According to r2SCAN+rVV10 with HSE06 band edges, the CoSi2 (110)/ML WS2 contact (remark: this method failed a lab check: a barrier's change between two contacts, against spectra) has an E_c − E_F at the interface of 0.846 eV and an E_F − E_v at the interface of 1.22 eV.

According to r2SCAN+rVV10 with HSE06 band edges, the Na2O (111)/Ag (111) interface has an E_c − E_F at the interface of 2.49 eV.

At the r2SCAN+rVV10 with HSE06 band edges level, I4/mcm Ir3Si(101) on P63/mmc Sc2O2S(0001) (remark: this method failed a lab check: a barrier's change between two metals on one substrate) shows an E_c − E_F at the interface of 1.48 eV and an E_F − E_v at the interface of 1.76 eV.

According to r2SCAN+rVV10 with HSE06 band edges, Pd5B2 (100) on Ge2Sb2Te5 (0001) (remark: this method failed a lab check: a barrier's change between two metals on one substrate) has an E_c − E_F at the interface of 0.0868 eV and an E_F − E_v at the interface of 0.246 eV.

At the r2SCAN+rVV10 with HSE06 band edges level, Pt2Si (112) on WS2 (0001) (remark: this method failed a lab check: a barrier's change between two metals on one substrate) shows an E_c − E_F at the interface of 0.734 eV and an E_F − E_v at the interface of 0.770 eV.

According to r2SCAN+rVV10 with HSE06 band edges, ZrN (100) on cubic C (111), lattice match 3 (remark: this method failed a lab check: a barrier's change between two metals on one substrate) has an E_c − E_F at the interface of 4.19 eV and an E_F − E_v at the interface of 1.12 eV.

At the r2SCAN with HSE06 band edges level, TaSi2 on GaSb(001) (remark: this method failed a lab check: a barrier's change between two contacts on one III–V crystal; this method failed a lab check: a barrier's change between two nitrides or other such compounds on Si or Ge) shows an E_c − E_F at the interface of 0.452 eV and an E_F − E_v at the interface of 0.0857 eV.

At the r2SCAN+rVV10 with HSE06 band edges level, LaMg3 (100) on Y2MoO6 (100) (remark: this method failed a lab check: a barrier's change between two metals on one substrate) shows an E_c − E_F at the interface of 0.343 eV and an E_F − E_v at the interface of 2.99 eV.